Calculated properties

[r2SCAN+rVV10] polar orthorhombic (Pca21) Hf0.5Zr0.5O2 with Ti on 6.25% of the cation sites, clamped to the polar phase's (001) plane at -3% biaxial strain, in its own lowest orientation, one quasi-random Hf15Zr15Ti2O64 cell: effective number of nearest neighbors of Ti = 6.0, average bond length of Ti = 2.012 angstrom, effective number of nearest neighbors of Hf = 6.7, average bond length of Hf = 2.122 angstrom, effective number of nearest neighbors of Zr = 6.7, average bond length of Zr = 2.135 angstrom
[r2SCAN+rVV10] TiO2:Al (rutile, 2 Al_Ti + 1 V_O in 8 f.u.), most stable configuration found, (100)-oriented film, -2% in-plane biaxial strain, P1 symmetry (remark: not checked against measurements): effective number of neighbours coordinating titanium = 5.4, greatest distance of any Ti atom from its ideal site = 0.44 angstrom, greatest distance of any O atom from its ideal site = 0.29 angstrom
[r2SCAN+rVV10] TiO2:Al (rutile, 2 Al_Ti + 1 V_O in 16 f.u.), lowest arrangement found, (110) film at -1% biaxial strain, space group Fmm2 (remark: not checked against measurements; the rutile cell can't hold a distortion that may lower it; for one orientation of the dopants): effective number of neighbours coordinating titanium = 5.6, greatest distance of any Ti atom from its ideal site = 0.40 angstrom, greatest distance of any O atom from its ideal site = 0.18 angstrom
[r2SCAN+rVV10] perovskite CaTiO3 with 1 Hf for Ti in 8 formula units, stress-free, space group P1 (remark: not checked against measurements): effective number of neighbours coordinating titanium = 5.9, greatest distance of any Ti atom from its ideal site = 0.10 angstrom, average Hf bond length = 2.049 angstrom, shortest bond distance involving hafnium = 2.046 angstrom, effective number of neighbours coordinating hafnium = 6, greatest distance of any Hf atom from its ideal site = 0.01 angstrom
[r2SCAN+rVV10] TiO2:Al (rutile, 2 Al_Ti + 1 V_O in 8 f.u.), (001) film with in-plane lattice fixed to RuO2, most favorable arrangement found, space group Cm, No. 8 (remark: not checked against measurements): effective number of neighbours coordinating titanium = 5.4, greatest distance of any Ti atom from its ideal site = 0.42 angstrom, greatest distance of any O atom from its ideal site = 0.28 angstrom
[r2SCAN+rVV10] polar orthorhombic (space group No. 29) Hf0.5Zr0.5O2 co-substituted with La (12.5% of cation sites) and Ti (6.25% of cation sites) plus compensating O-site vacancies (3.12% of O sites), no applied stress, one SQS realization with cell contents Hf13Zr13La4Ti2O62: effective number of nearest neighbors of Ti = 4.9, average bond length of Ti = 1.930 angstrom, effective number of nearest neighbors of O = 3.1, average bond length of O = 2.125 angstrom
[r2SCAN+rVV10] Ti-substituted ZrO2 (monoclinic, P21/c) with a Ti cation fraction of 6.25%, film constrained in plane to the (111) net of the polar phase, biaxially strained by +2%, own lowest-energy orientation, alloy modeled by one Zr30Ti2O64 SQS: effective number of nearest neighbors of Ti = 6.0, average bond length of Ti = 2.025 angstrom, effective number of nearest neighbors of Zr = 6.7, average bond length of Zr = 2.138 angstrom, effective number of nearest neighbors of O = 3.4, average bond length of O = 2.127 angstrom
[r2SCAN+rVV10] Ruddlesden-Popper Ba3Ti2O7, (001) film at -2% biaxial strain, space group I4/mmm (remark: not checked against measurements): effective number of neighbours coordinating titanium = 6, greatest distance of any Ti atom from its ideal site = 0.01 angstrom, greatest distance of any O atom from its ideal site = 0.11 angstrom
[r2SCAN+rVV10] anatase-phase TiO2 in which 2 Sc and 2 Sb replace Ti atoms in a cell of 8 formula units, relaxed to zero stress, lowest-energy configuration sampled, SG P2221 (remark: not checked against measurements): effective number of neighbours coordinating titanium = 5.8, greatest distance of any Ti atom from its ideal site = 0.06 angstrom, average Sb bond length = 1.977 angstrom, shortest bond distance involving antimony = 1.976 angstrom, effective number of neighbours coordinating antimony = 6, greatest distance of any Sb atom from its ideal site = 0.01 angstrom
[r2SCAN+rVV10] perovskite CaTiO3 with 5 Sn for Ti in 8 formula units, one quasi-random cell, stress-free, space group P1 (remark: not checked against measurements): effective number of neighbours coordinating titanium = 5.7, greatest distance of any Ti atom from its ideal site = 0.12 angstrom, average Sn bond length = 2.052 angstrom, shortest bond distance involving tin = 2.033 angstrom, effective number of neighbours coordinating tin = 6, greatest distance of any Sn atom from its ideal site = 0.01 angstrom
[r2SCAN+rVV10] TiO2:Al (rutile, 2 Al_Ti + 1 V_O in 16 f.u.), lowest arrangement found, (001) film clamped to the lattice of RuO2, space group Fmm2 (remark: not checked against measurements; the rutile cell can't hold a distortion that may lower it): effective number of neighbours coordinating titanium = 5.6, greatest distance of any Ti atom from its ideal site = 0.41 angstrom, greatest distance of any O atom from its ideal site = 0.21 angstrom
[r2SCAN+rVV10] SrTiO3/SrHfO3 superlattice (perovskite structure, (111) orientation), layers alternately 3 and 1 cation planes thick, unstressed cell, SG P-1 (remark: not checked against measurements): effective number of neighbours coordinating titanium = 6, greatest distance of any Ti atom from its ideal site = 0.03 angstrom, average Hf bond length = 2.053 angstrom, shortest bond distance involving hafnium = 2.049 angstrom, effective number of neighbours coordinating hafnium = 6, greatest distance of any Hf atom from its ideal site = 0.00 angstrom
[r2SCAN+rVV10] polar orthorhombic ZrO2 with Ti substituting for 9.38% of the cations, no applied stress, one SQS realization with cell contents Zr29Ti3O64: effective number of nearest neighbors of Ti = 5.5, average bond length of Ti = 1.981 angstrom, effective number of nearest neighbors of Zr = 6.6, average bond length of Zr = 2.140 angstrom, effective number of nearest neighbors of O = 3.3, average bond length of O = 2.121 angstrom
[r2SCAN+rVV10] Ti-substituted HfO2 (monoclinic, P21/c) with a Ti cation fraction of 12.5%, no applied stress, one SQS realization with cell contents Hf28Ti4O64: effective number of nearest neighbors of Ti = 6.0, average bond length of Ti = 2.017 angstrom, effective number of nearest neighbors of Hf = 6.7, average bond length of Hf = 2.121 angstrom, effective number of nearest neighbors of O = 3.4, average bond length of O = 2.108 angstrom
[r2SCAN+rVV10] CaTiO3 crystallized in a perovskite lattice, (111) film clamped to the lattice of SrRuO3, space group Pc (remark: not checked against measurements): effective number of neighbours coordinating titanium = 5.7, greatest distance of any Ti atom from its ideal site = 0.12 angstrom, greatest distance of any O atom from its ideal site = 0.45 angstrom
[r2SCAN+rVV10] Ti-site co-substituted CaTiO3 perovskite (1 Mg + 2 Ta, 8-f.u. cell), relaxed to zero stress, lowest-energy configuration sampled, SG P1 (remark: not checked against measurements): effective number of neighbours coordinating titanium = 5.8, greatest distance of any Ti atom from its ideal site = 0.12 angstrom, average Mg bond length = 2.047 angstrom, shortest bond distance involving magnesium = 2.027 angstrom, effective number of neighbours coordinating magnesium = 6, greatest distance of any Mg atom from its ideal site = 0.01 angstrom
[r2SCAN+rVV10] Ta/N co-doped SrTiO3 perovskite (1 Ta replacing Ti and 1 N replacing O per 4 f.u.), relaxed to zero stress, lowest-energy configuration sampled, SG P4 (remark: not checked against measurements): effective number of neighbours coordinating titanium = 5.8, greatest distance of any Ti atom from its ideal site = 0.12 angstrom, average Ta bond length = 1.999 angstrom, shortest bond distance involving tantalum = 1.965 angstrom, effective number of neighbours coordinating tantalum = 6, greatest distance of any Ta atom from its ideal site = 0.03 angstrom
[r2SCAN+rVV10] polar orthorhombic HfO2 with Ti substituting for 6.25% of the cations, (001) layer biaxially strained by -1%, one Hf30Ti2O64 quasirandom cell, no configurational averaging: effective number of nearest neighbors of Ti = 6.3, average bond length of Ti = 2.025 angstrom, effective number of nearest neighbors of Hf = 6.8, average bond length of Hf = 2.122 angstrom, effective number of nearest neighbors of O = 3.4, average bond length of O = 2.112 angstrom
[r2SCAN+rVV10] (001)-oriented anatase TiO2/GeO2 superlattice, layers alternately 1 and 1 cation planes thick, unstressed cell, SG I-4m2 (remark: not checked against measurements): effective number of neighbours coordinating titanium = 5.9, greatest distance of any Ti atom from its ideal site = 0.00 angstrom, greatest distance of any O atom from its ideal site = 0.11 angstrom
[r2SCAN+rVV10] rutile TiO2 with 1 Al for Ti and 1 interstitial H in 8 formula units, lowest arrangement found, (101) film clamped to the lattice of IrO2, space group P1 (remark: not checked against measurements; for one orientation of the dopants): effective number of neighbours coordinating titanium = 5.8, greatest distance of any Ti atom from its ideal site = 0.21 angstrom, greatest distance of any O atom from its ideal site = 0.25 angstrom, average H bond length = 0.985 angstrom, shortest bond distance involving hydrogen = 0.985 angstrom, effective number of neighbours coordinating hydrogen = 1
[r2SCAN+rVV10] CaTiO3 crystallized in a perovskite lattice, (001)-oriented film, in-plane lattice constants fixed to those of LaNiO3, space group P21/m (remark: not checked against measurements): effective number of neighbours coordinating titanium = 6, greatest distance of any Ti atom from its ideal site = 0.00 angstrom, greatest distance of any O atom from its ideal site = 0.44 angstrom
[r2SCAN+rVV10] polar orthorhombic HfO2 with Ti substituting for 12.5% of the cations, (111) layer biaxially strained by 0%, one Hf28Ti4O64 quasirandom cell, no configurational averaging: effective number of nearest neighbors of Ti = 6.1, average bond length of Ti = 2.021 angstrom, effective number of nearest neighbors of Hf = 6.8, average bond length of Hf = 2.126 angstrom, effective number of nearest neighbors of O = 3.4, average bond length of O = 2.109 angstrom
[r2SCAN+rVV10] TiO2:Al,F (rutile, 1 Al_Ti + 1 F_O in 8 f.u.), most stable candidate in the search, (110) layer of P1 symmetry locked in plane to the SnO2 lattice (remark: not checked against measurements): effective number of neighbours coordinating titanium = 4.5, greatest distance of any Ti atom from its ideal site = 0.36 angstrom, greatest distance of any O atom from its ideal site = 0.18 angstrom, greatest distance of any F atom from its ideal site = 0.26 angstrom
[r2SCAN+rVV10] polar orthorhombic ZrO2 with Ti substituting for 6.25% of the cations, no applied stress, one SQS realization with cell contents Zr30Ti2O64: effective number of nearest neighbors of Ti = 5.7, average bond length of Ti = 2.005 angstrom, effective number of nearest neighbors of Zr = 6.7, average bond length of Zr = 2.143 angstrom, effective number of nearest neighbors of O = 3.4, average bond length of O = 2.132 angstrom
[r2SCAN+rVV10] P42/nmc tetragonal Hf0.5Zr0.5O2 containing 6.25% germanium and 6.25% titanium on the metal sites, no applied stress, one SQS realization with cell contents Hf14Zr14Ge2Ti2O64: effective number of nearest neighbors of Ti = 5.4, average bond length of Ti = 1.970 angstrom, effective number of nearest neighbors of O = 3.0, average bond length of O = 2.082 angstrom
[r2SCAN+rVV10] SrTiO3 crystallized in a perovskite lattice, (111) film, -0.5% epitaxial strain, P-1 structure (remark: not checked against measurements; its symmetry isn't settled): effective number of neighbours coordinating titanium = 6, greatest distance of any Ti atom from its ideal site = 0.00 angstrom, greatest distance of any O atom from its ideal site = 0.14 angstrom
[r2SCAN+rVV10] Ti-doped Pbcn Hf0.5Zr0.5O2 (9.38 cat.% Ti), no applied stress, one SQS realization with cell contents Zr15Hf14Ti3O64: effective number of nearest neighbors of Ti = 5.7, average bond length of Ti = 1.965 angstrom, effective number of nearest neighbors of Hf = 5.8, average bond length of Hf = 2.078 angstrom, effective number of nearest neighbors of Zr = 5.8, average bond length of Zr = 2.095 angstrom
[r2SCAN+rVV10] polar orthorhombic (space group No. 29) Hf0.5Zr0.5O2 co-substituted with Al (12.5% of cation sites) and Ti (6.25% of cation sites) plus compensating O-site vacancies (3.12% of O sites), no applied stress, one SQS realization with cell contents Hf13Zr13Al4Ti2O62 (remark: a more distorted form of the stress-free polar phase is lower): effective number of nearest neighbors of Ti = 4.8, average bond length of Ti = 1.939 angstrom, effective number of nearest neighbors of O = 3.0, average bond length of O = 2.064 angstrom
[r2SCAN+rVV10] nonstoichiometric perovskite SrTiO3 missing 1 Ti and 2 O per 8-formula-unit supercell, relaxed to zero stress, lowest-energy configuration sampled, SG P1 (remark: not checked against measurements): effective number of neighbours coordinating titanium = 5.4, greatest distance of any Ti atom from its ideal site = 0.21 angstrom, greatest distance of any O atom from its ideal site = 0.26 angstrom
[r2SCAN+rVV10] rutile-phase TiO2 containing 1 Y and 1 P in place of Ti atoms per 8 formula units, relaxed to zero stress, lowest-energy configuration sampled, SG P1 (remark: not checked against measurements): effective number of neighbours coordinating titanium = 4.9, greatest distance of any Ti atom from its ideal site = 0.27 angstrom, average P bond length = 1.544 angstrom, shortest bond distance involving phosphorus = 1.536 angstrom, effective number of neighbours coordinating phosphorus = 4, greatest distance of any P atom from its ideal site = 0.76 angstrom
[r2SCAN+rVV10] rutile TiO2 with 1 Al for Ti and 1 interstitial H in 8 formula units, lowest arrangement found, stress-free, space group P1 (remark: not checked against measurements): effective number of neighbours coordinating titanium = 5.7, greatest distance of any Ti atom from its ideal site = 0.23 angstrom, greatest distance of any O atom from its ideal site = 0.22 angstrom, average H bond length = 0.979 angstrom, shortest bond distance involving hydrogen = 0.979 angstrom, effective number of neighbours coordinating hydrogen = 1
[r2SCAN+rVV10] antipolar orthorhombic Hf0.5Zr0.5O2 (Pbca) with 6.25 cat.% Gd, 3.12 cat.% Ti and charge-compensating oxygen vacancies (1.56% of O sites), no applied stress, one SQS realization with cell contents Zr15Hf14Gd2TiO63: effective number of nearest neighbors of Ti = 5.5, average bond length of Ti = 1.966 angstrom, effective number of nearest neighbors of O = 3.3, average bond length of O = 2.134 angstrom